Calculated properties

crystal & space group & case & theory & formation energy [eV] \\
\hline
Cu$_2$STe & I$\bar{4}$2d & neutral sulfur-on-copper antisite (S$_{\mathrm{Cu}}$), 32-atom host supercell, chemical potentials taken from the elemental phases & SevenNet-l3i5 (machine-learned potential) & 0.78 \\